Computed values

Q: What does scalar-relativistic MP2 give for an isolated neutral Mg–Rh atom pair (lowest-energy state found, zero impact parameter, as a function of c.m. collision energy) (remark: not checked against measurements)?
A: The r_min at 1 eV is 1.777 Å, the r_min at 3 eV is 1.670 Å, the r_min at 10 eV is 1.469 Å, the r_min at 30 eV is 1.234 Å, the r_min at 100 eV is 0.976 Å and the r_min at 300 eV is 0.735 Å.